First-principles data

Task: estimate the r²SCAN on HSE06 geometries result for a substitutional Mg impurity at the Al site adjacent to a substitutional Mg impurity at the Al site in α-aluminum oxide (charge 0, spin 1, about Ci symmetry, nucleus: O with 3 Al at 1.85 to 1.93 Å and 1 Mg at 2.04 Å, 2.55 Å from the atom with the most spin, mean of 2 alike) (remark: in a test radical the isotropic part was over 25% off the all-electron value).
Answer: isotropic ¹⁷O hyperfine coupling a -4.11 MHz and axial ¹⁷O hyperfine coupling b (A∥ = a + 2b) -4.92 MHz

Q: What does DD-PBE0 on HSE06 geometries give for a substitutional Lu impurity at the Hf site adjacent to a substitutional Sn impurity at the Hf site in monoclinic hafnia (charge 0, spin 1/2, about C1 symmetry, nucleus: O with 3 Hf at 2.05 to 2.13 Å, 2.76 Å from the atom with the most spin)?
A: The isotropic ¹⁷O hyperfine coupling a is -2.70 MHz, the axial ¹⁷O hyperfine coupling b (A∥ = a + 2b) is -3.86 MHz and the net spin on the atom (in its Voronoi cell) is 0.021 electrons.

Task: estimate the HSE06 result for a substitutional N impurity at the O site adjacent to the H interstitial in bixbyite yttria (charge +1, spin 1/2, about C1 symmetry, nucleus: O with 4 Y at 2.25 to 2.34 Å, 3.02 Å from the atom with the most spin) (remark: this charge is never the stable one).
Answer: isotropic ¹⁷O hyperfine coupling a -2.42 MHz, axial ¹⁷O hyperfine coupling b (A∥ = a + 2b) -2.87 MHz, quadrupole coupling eQVzz/h of ¹⁷O -1.08 MHz, field-gradient asymmetry η 0.50, net spin on the atom (in its Voronoi cell) 0.016 electrons and net p spin on the atom (in its PAW sphere) 0.014 electrons

Q: What does r²SCAN on HSE06 geometries give for a substitutional Al impurity at the Zr site adjacent to a substitutional Ta impurity at the Zr site in baddeleyite (zirconium dioxide) (charge +1, spin 1/2, about C1 symmetry, nucleus: O with 3 Zr at 2.04 to 2.18 Å, 2.98 Å from the atom with the most spin) (remark: a lower, rearranged state exists; in a test radical the isotropic part was over 25% off the all-electron value)?
A: The isotropic ¹⁷O hyperfine coupling a is -4.26 MHz and the axial ¹⁷O hyperfine coupling b (A∥ = a + 2b) is -4.45 MHz.

Task: estimate the DD-PBE0 on HSE06 geometries result for a substitutional Al impurity at the Si site adjacent to the H interstitial in hafnon (hafnium silicate) (charge -1, spin 1/2, about C1 symmetry, nucleus: O with 1 Si at 1.64 Å and 2 Hf at 2.10 to 2.32 Å, 1.92 Å from the atom with the most spin) (remark: this charge is never the stable one).
Answer: isotropic ¹⁷O hyperfine coupling a -57.9 MHz, axial ¹⁷O hyperfine coupling b (A∥ = a + 2b) -20.7 MHz, quadrupole coupling eQVzz/h of ¹⁷O -2.76 MHz and net spin on the atom (in its Voronoi cell) 0.115 electrons

Task: estimate the PBEsol on HSE06 geometries result for Cl on O's site next to Fe on Ga's site in beta-Ga2O3 [C2/m] (charge +1, spin 5/2, on the O site with 3 Ga at a mean 1.91 Å and the Ga site with 6 O at a mean 2.00 Å, about C1 symmetry, nucleus: O with 3 Ga at 1.88 to 2.09 Å and 1 Fe at 2.06 Å, 2.06 Å from the atom with the most spin).
Answer: isotropic ¹⁷O hyperfine coupling a -10.3 MHz, axial ¹⁷O hyperfine coupling b (A∥ = a + 2b) -3.13 MHz, quadrupole coupling eQVzz/h of ¹⁷O -2.67 MHz and net spin on the atom (in its Voronoi cell) 0.109 electrons

Task: estimate the r²SCAN on HSE06 geometries result for a substitutional S impurity at the O site adjacent to a substitutional Sn impurity at the Si site in α-quartz silica [No. 154] (charge -1, spin 1/2, about C1 symmetry, nucleus: O with 2 Si at 1.60 to 1.62 Å, 4.34 Å from the atom with the most spin) (remark: in a test radical the isotropic part was over 25% off the all-electron value).
Answer: isotropic ¹⁷O hyperfine coupling a -6.44 MHz and axial ¹⁷O hyperfine coupling b (A∥ = a + 2b) -1.42 MHz

Task: estimate the PBEsol on HSE06 geometries result for a substitutional Cu impurity at the Zn site adjacent to a substitutional S impurity at the O site in wurtzite zinc oxide [No. 186] (charge +1, spin 1, about Cs symmetry, nucleus: O with 1 Cu at 1.88 Å and 3 Zn at 1.98 to 2.02 Å, 1.88 Å from the atom with the most spin, mean of 2 alike) (remark: another electronic state than HSE06's).
Answer: isotropic ¹⁷O hyperfine coupling a -8.62 MHz, axial ¹⁷O hyperfine coupling b (A∥ = a + 2b) -8.09 MHz, quadrupole coupling eQVzz/h of ¹⁷O -1.35 MHz and net spin on the atom (in its Voronoi cell) 0.148 electrons